First-principles data

When a surface Mo atom (bonded to 10 Mo, and to S of the adsorbate; 0.1 Å above the adsorbate-free surface's top heavy atom; one of 2 alike) beside intact adsorbed EtSH on bare Mo(110) surface (coverage 0.89 × 10¹⁴ cm⁻²) is calculated with r²SCAN+rVV10 (remark: at best metastable, as a reacted form is lower), the shortest Mo–Mo bond is 2.68 Å, the max. Mo-Mo bond distance is 3.16 Å and the r(Mo_surf–S_ads) is 2.43 Å.